DFT (PBEsol) gives rhombohedral ordered CdSe0.5Te0.5 in R3m a cell volume per atom of 31.2 A^3/atom.